Computed values

formula, case, theory, remark, result
a-In–Ga–Zn–O with cation ratio In:Ga:Zn = 2:3:1, "In atom (neighbours O at 2.10, 2.15, 2.18, 2.18, 2.25 and 2.39 Å; nearest metal Ga at 3.07 Å; 4.1 Å from the defect) at an O vacancy with one H 6.0 Å away (charge 0; as H on metal; the missing O was bonded to 1 In and 2 Ga; the metals nearest to the vacant site are In at 2.0 Å, Zn at 2.2 Å, Ga at 2.5 Å, Ga at 3.0 Å and In at 3.1 Å)", LAK on r2SCAN geometries, not checked against measurements; a learned potential made the glass; the isotropic part lacks core polarization; this form is never the stable one in HSE06, ¹¹⁵In Fermi contact hyperfine coupling 205 MHz; principal value of A(¹¹⁵In) with the smallest magnitude 199 MHz; second-strongest principal hyperfine coupling to the indium-115 nucleus 200 MHz; ¹¹⁵In HFCC (largest-magnitude principal component) 215 MHz
a-In–Ga–Zn–O with cation ratio In:Ga:Zn = 1:1:2, "In atom (neighbours O at 2.03, 2.10, 2.11 and 2.17 Å; nearest metal Ga at 2.65 Å; 2.31 Å from the defect) at an O vacancy holding one H (charge 0; as H on metal; the missing O was bonded to 1 In and 2 Zn; nearest metals Zn at 1.7 Å, Zn at 2.0 Å, In at 2.3 Å, Zn at 3.0 Å and Zn at 3.1 Å)", HSE06 on r2SCAN geometries, not checked against measurements; a learned potential made the glass; this method's Ga and In couplings were 30 to 70% too small in two measured radicals; the isotropic part lacks core polarization; this form is never the stable one in HSE06, ¹¹⁵In Fermi contact hyperfine coupling 1668 MHz; principal value of A(¹¹⁵In) with the smallest magnitude 1583 MHz; second-strongest principal hyperfine coupling to the indium-115 nucleus 1591 MHz; ¹¹⁵In HFCC (largest-magnitude principal component) 1829 MHz
reduced-density amorphous InGaZnO4 (ρ = 5.24 g cm⁻³), "In atom (neighbours O at 2.11, 2.12 and 2.20 Å; nearest metal Zn at 2.98 Å; 2.15 Å from the defect) with the most spin in its sphere at an O vacancy holding one H (charge 0; as H on metal; the missing O was bonded to 1 In and 2 Zn; nearest metals Zn at 1.6 Å, Zn at 2.0 Å, In at 2.1 Å, Zn at 3.8 Å and In at 4.0 Å)", HSE06 on r2SCAN geometries, not checked against measurements; a learned potential made the glass; it may ionize in a larger cell; this method's Ga and In couplings were 30 to 70% too small in two measured radicals; the isotropic part lacks core polarization; this form is never the stable one in HSE06, ¹¹⁵In Fermi contact hyperfine coupling 7178 MHz; principal value of A(¹¹⁵In) with the smallest magnitude 7109 MHz; second-strongest principal hyperfine coupling to the indium-115 nucleus 7111 MHz; ¹¹⁵In HFCC (largest-magnitude principal component) 7315 MHz
a-In–Ga–Zn–O with cation ratio In:Ga:Zn = 3:1:1, metal with the most spin at an O vacancy holding one H (charge 0; with one electron trapped on metals), HSE06 on r2SCAN geometries, not checked against measurements; a learned potential made the glass; this method's Ga and In couplings were 30 to 70% too small in two measured radicals; the isotropic part lacks core polarization; such forms are almost never the stable ones; most sites may ionize in a larger cell; some sites have a separate and much higher structure than the next lower charge's, "A_iso for ¹¹⁵In (mean, 8 In sites) 3865 MHz; Fermi-contact term of the ¹¹⁵In hyperfine interaction (lowest value among 8 sites where that atom is In) 2367 MHz; isotropic ¹¹⁵In HFCC (maximum over 8 sites with In as that atom) 5025 MHz; variation (1σ) of the isotropic hyperfine coupling constant of the ¹¹⁵In nucleus over 8 sites where that metal is In 1180 MHz"
amorphous In-Ga mixed oxide with a molar In-to-Ga ratio of 1:1, "In atom (neighbours O at 2.13, 2.17, 2.25 and 2.34 Å; nearest metal Ga at 3.32 Å; 3.38 Å from the defect) with the most spin in its sphere at an O vacancy holding one H (charge 0; as H on metal; the missing O was bonded to 1 In and 2 Ga; nearest metals In at 2.1 Å, Ga at 2.1 Å, Ga at 2.2 Å, Ga at 3.1 Å and In at 3.4 Å)", HSE06 on r2SCAN geometries, not checked against measurements; a learned potential made the glass; this method's Ga and In couplings were 30 to 70% too small in two measured radicals; the isotropic part lacks core polarization; this form is never the stable one in HSE06, ¹¹⁵In Fermi contact hyperfine coupling 6245 MHz; principal value of A(¹¹⁵In) with the smallest magnitude 6154 MHz; second-strongest principal hyperfine coupling to the indium-115 nucleus 6161 MHz; ¹¹⁵In HFCC (largest-magnitude principal component) 6421 MHz
amorphous In-Ga-Zn oxide (In:Ga:Zn = 4:1:1), "In atom (neighbours O at 2.12, 2.13, 2.14, 2.14 and 2.15 Å; H at 2.07 Å; nearest metal Zn at 2.92 Å; 2.07 Å from the defect) at an O vacancy holding one H (charge 0; as H on metal; the missing O was bonded to 3 In; nearest metals Ga at 2.0 Å, In at 2.3 Å, In at 2.3 Å, In at 2.6 Å and In at 3.7 Å)", LAK on r2SCAN geometries, not checked against measurements; a learned potential made the glass; the structure isn't a minimum in HSE06; it may ionize in a larger cell; the isotropic part lacks core polarization; this form is never the stable one in HSE06, ¹¹⁵In Fermi contact hyperfine coupling 117 MHz; principal value of A(¹¹⁵In) with the smallest magnitude 102 MHz; second-strongest principal hyperfine coupling to the indium-115 nucleus 104 MHz; ¹¹⁵In HFCC (largest-magnitude principal component) 145 MHz
amorphous In-Ga-Zn oxide (In:Ga:Zn = 3:2:1), metal with the most spin at an O vacancy holding one H (charge 0; with one electron trapped on metals), LAK on r2SCAN geometries, not checked against measurements; a learned potential made the glass; the isotropic part lacks core polarization; such forms are almost never the stable ones; most sites may ionize in a larger cell; some sites have a separate and much higher structure than the next lower charge's, "A_iso for ¹¹⁵In (mean, 8 In sites) 3045 MHz; Fermi-contact term of the ¹¹⁵In hyperfine interaction (lowest value among 8 sites where that atom is In) 1499 MHz; isotropic ¹¹⁵In HFCC (maximum over 8 sites with In as that atom) 5305 MHz; variation (1σ) of the isotropic hyperfine coupling constant of the ¹¹⁵In nucleus over 8 sites where that metal is In 1351 MHz"
a-In–Ga–Zn–O with cation ratio In:Ga:Zn = 5:1:6, "In atom (neighbours O at 2.07, 2.15, 2.19, 2.19, 2.20 and 2.48 Å; nearest metal Zn at 2.91 Å; 5.59 Å from the defect) at an O vacancy with one H 2.7 Å away (charge 0; as H on metal; the missing O was bonded to 2 In and 2 Zn; the metals nearest to the vacant site are In at 2.0 Å, Zn at 2.0 Å, In at 2.2 Å, Zn at 2.7 Å and Ga at 3.6 Å)", HSE06 on r2SCAN geometries, not checked against measurements; a learned potential made the glass; this method's Ga and In couplings were 30 to 70% too small in two measured radicals; the isotropic part lacks core polarization; this form is never the stable one in HSE06, ¹¹⁵In Fermi contact hyperfine coupling 43.7 MHz; principal value of A(¹¹⁵In) with the smallest magnitude 40.6 MHz; second-strongest principal hyperfine coupling to the indium-115 nucleus 40.9 MHz; ¹¹⁵In HFCC (largest-magnitude principal component) 49.7 MHz
amorphous In-Ga mixed oxide with a molar In-to-Ga ratio of 1:2, "In atom (neighbours O at 2.06, 2.13, 2.17, 2.22 and 2.24 Å; H at 2.27 Å; nearest metal Ga at 3.18 Å; 2.27 Å from the defect) at an O vacancy holding one H (charge 0; as H on metal; the missing O was bonded to 3 Ga; nearest metals Ga at 1.6 Å, Ga at 1.9 Å, Ga at 2.3 Å, In at 3.3 Å and In at 3.7 Å)", HSE06 on r2SCAN geometries, not checked against measurements; a learned potential made the glass; it may ionize in a larger cell; this method's Ga and In couplings were 30 to 70% too small in two measured radicals; the isotropic part lacks core polarization; this form is never the stable one in HSE06, ¹¹⁵In Fermi contact hyperfine coupling 194 MHz; principal value of A(¹¹⁵In) with the smallest magnitude 183 MHz; second-strongest principal hyperfine coupling to the indium-115 nucleus 184 MHz; ¹¹⁵In HFCC (largest-magnitude principal component) 216 MHz